DFT results

formula & case & theory & remark & result \\
\hline
amorphous In-Ga-O with In:Ga = 1:2 & O atom (neighbours Ga at 1.86 Å (which has 4 O), Ga at 1.87 Å (3 O), In at 2.27 Å (6 O); 2.2 Å from the defect) at an O vacancy (charge 0; the missing O was bonded to 1 In and 2 Ga; nearest metals Ga at 1.2 Å, In at 2.2 Å, Ga at 2.6 Å, Ga at 2.8 Å and Ga at 3.5 Å) & LAK on r2SCAN geometries & such values missed their lab check; a learned potential made the glass & ¹⁷O C_Q 5.51 MHz; quadrupolar asymmetry 0.38 \\
amorphous Ga2O3 & O atom (bonded to 2 Ga; to 3 Ga without the defect; 3.97 Å from the defect) at interstitial H (charge -1; as a hydroxyl; nearest metals Ga at 2.4 Å, Ga at 2.6 Å, Ga at 2.6 Å, Ga at 2.7 Å and Ga at 2.8 Å) & HSE06 on r2SCAN geometries & such values missed their lab check; a learned potential made the glass; metals trap two of the electrons; includes a lasting rearrangement of the glass & ¹⁷O C_Q -4.77 MHz \\
amorphous Ga-Zn-O with Ga:Zn = 5:1 & O atom (bonded to 3 Ga; 2.60 Å from the defect) at interstitial H (charge +1; as a hydroxyl; nearest metals Ga at 2.3 Å, Ga at 2.3 Å, Ga at 2.5 Å, Ga at 3.3 Å and Ga at 3.3 Å) & DFT (r2SCAN) & such values missed their lab check; a learned potential made the glass & ¹⁷O C_Q 5.91 MHz; quadrupolar asymmetry 0.19 \\
amorphous In-Zn-O with In:Zn = 2:1 & O atom (bonded to 2 In and 1 Zn; 3.87 Å from the defect) at interstitial H (charge -1; as H on metal; nearest metals In at 1.8 Å, In at 2.0 Å, Zn at 2.9 Å, Zn at 3.1 Å and In at 3.4 Å) & DFT (r2SCAN) & such values missed their lab check; a learned potential made the glass; usually not the lowest form at this charge & ¹⁷O C_Q 3.68 MHz; quadrupolar asymmetry 0.53 \\
amorphous Ga-Zn-O with Ga:Zn = 2:1 & O atom (bonded to 3 Ga; 3.81 Å from the defect) at interstitial H (charge -1; as H on metal; nearest metals Zn at 1.7 Å, Ga at 1.7 Å, Ga at 3.2 Å, Ga at 3.3 Å and Ga at 3.4 Å) & HSE06 on r2SCAN geometries & such values missed their lab check; a learned potential made the glass; usually not the lowest form at this charge; includes a lasting rearrangement of the glass & ¹⁷O C_Q 6.89 MHz \\
amorphous In-Ga-O with In:Ga = 2:1 & O atom (bonded to 3 Ga at 1.85 to 2.02 Å), melt-quench model no. 3, without defects & r2SCAN with semicore states & such values missed their lab check; a learned potential made the glass & ¹⁷O C_Q 3.99 MHz \\
amorphous 1:4:1 indium-gallium-zinc oxide & O atom (bonded to 1 In and 2 Ga at 1.81 to 2.15 Å), melt-quench model no. 6, without defects & LAK on r2SCAN geometries & such values missed their lab check; a learned potential made the glass & ¹⁷O C_Q 4.93 MHz \\
amorphous In-Zn-O with In:Zn = 1:1 & O atom (bonded to 1 In and 2 Zn; 2.46 Å from the defect) at an O vacancy (charge 0; the missing O was bonded to 1 In and 3 Zn; nearest metals In at 1.5 Å, Zn at 1.9 Å, Zn at 2.2 Å, Zn at 2.9 Å and Zn at 3.3 Å) & DFT (r2SCAN) & such values missed their lab check; a learned potential made the glass; the sign means little, as η is near 1 & ¹⁷O C_Q -4.18 MHz; quadrupolar asymmetry 0.94 \\